Calculated properties

1. Ca2WO3F4 (Cc): LDA (remark: doubtful) hole effective mass (harmonic mean over directions) 7.001 m_e
2. Heusler TiFe2Al: r²SCAN magnetic moment per atom 0.24 μB/atom [experimental value: TiFe2Al (phase not stated): saturation moment per atom 0.0275 μB (4.2 K)]